DFT results

According to r²SCAN, CaPt2Si2 (space group I4/mmm) has a plasmonic quality −ε1/ε2 at 800 nm of 1.02, a reflectance at 800 nm of 74 %, a transmittance of daylight through a film 10 nm thick of 45 %, a contrast of the reflectance between polarisations at 800 nm of 5 points and a ratio of the second-greatest to the greatest of the three principal plasma energies of 1.
At the r²SCAN level, TiRhAs (space group Pnma) shows a plasmonic quality −ε1/ε2 at 800 nm of 0.00, a reflectance at 800 nm of 58 % and a transmittance of daylight through a film 10 nm thick of 19 %.
According to r²SCAN, barium hexaboride (space group Pm-3m, No. 221) has a plasmonic quality −ε1/ε2 at 800 nm of 0.00, a reflectance at 800 nm of 29 %, a transmittance of daylight through a film 10 nm thick of 55 % and a contrast of the reflectance between polarisations at 800 nm of 0 points.